Simulation summary

compound	space group	theory	result	lab value
Tl4K2O7	P-31m, no. 162	r2SCAN	energy above the hull (EAH) 64 meV per atom; cohesive energy 3.27 eV atom⁻¹; ρ 7.67 g/cm^3; formation energy with SOC -0.941 eV atom⁻¹	-
Sn3Pd4MgBa2	P-4m2, no. 115	r2SCAN	ε2 at 3 eV excluding the intraband (Drude) term 6.5; ε2 at 5 eV excluding the intraband (Drude) term 5.3	-
MnHg2KCl8	P-1, no. 2	r2SCAN+U+rVV10	me* (DOS) 8.3 m0; effective DOS Nc (T = 300 K) 6e+20 cm⁻³; CB1–CB2 separation within the CBM spin channel 1.36 eV; effective hole mass 7.2 m0; mdh* 7.6 m0; effective valence band density of states (300 K) 5.2e+20 cm⁻³	-
Ni5MnSe8	F-43m	r2SCAN	formation energy per atom -0.41 eV atom⁻¹	-
Na2Al2Si3O10·2H2O	Fdd2	r2SCAN	Pugh's ratio B/G 1.60; speed of longitudinal sound waves 6.60 km/s; transverse sound velocity 3.85 km/s; Debye velocity 4.27 km/s; θD 553 K; minimum lattice thermal conductivity 1.5 W/m-K	longitudinal speed of sound 6.11 km/s (natrolite), transverse speed of sound 3.53 km/s (natrolite, isotropic polycrystalline average)
TiVMo2O6	R3	r2SCAN+U shifted to the HSE06 gap	n(E ⊥ c) at 589 nm 3.41; n (E ∥ c, λ = 589 nm) 3.36	-
ordered MgIn0.5Ga0.5	Fm-3m, no. 225	r2SCAN	unscreened Drude plasma energy 8.05 eV; lowest volume plasmon energy Ep 12.07 eV; quasi-static Q_LSPR (−ε1/ε2) at 633 nm 6.9; solar absorptance of an opaque sample 13 %; visible transmittance T_vis at a film thickness of 10 nm 32 %; mean interband ε″ (800–2500 nm) 28	-
Ni3CoLa2Sb4	P-4m2, no. 115	r2SCAN	formation energy per atom -0.70 eV atom⁻¹	-
C16H12ClFO3S	P-1, no. 2	r2SCAN+rVV10	CBM effective mass 13.00 m0	-
Zr4Au3In	P4/mmm	r2SCAN	average volume per atom 20.2 Å^3/atom	-
Bi2AuY6	P-62m, no. 189	r2SCAN+rVV10	Fermi-level density of states g(EF) in the presence of SOC 0.59 per eV per atom	-
LiMgPd4Sn2	R-3m	r2SCAN	λ_dip (reflectance) 460 nm; R_min at the reflectivity dip 22 %	-
Lu(IO3)F2	C2	r2SCAN	O 2p orbital occupancy per atom 4.9; O 2p-band center vs. VBM (occupied states) -2.34 eV; F 2p orbital occupancy per atom 5.6; F 2p-band center vs. VBM (occupied states) -2.90 eV	-
Pb2SrO2Cl2	C2/m, no. 12	r2SCAN+rVV10 shifted to the HSE06 gap	energy at which direct absorption first reaches 1 per micrometre 3.51 eV; theoretical onset energy in excess of the band gap Eg 0.13 eV; energy at which direct absorption first reaches 10 per micrometre 4.64 eV; 589 nm absorption coefficient due to k-conserving transitions 0.00 per μm; ideal solar cell efficiency for a 0.5 μm thick absorber with direct absorption only 1.2 %	-
Sn3ZnSr2	P63/mmc, no. 194	r2SCAN	elastic tensor component C11 93.0 GPa; elastic tensor component C12 28.9 GPa; elastic tensor component C13 24.1 GPa; elastic tensor component C33 47.3 GPa; elastic tensor component C44 29.6 GPa	-
FeHo2C4	Ibam, no. 72	r2SCAN	compression modulus 158 GPa	-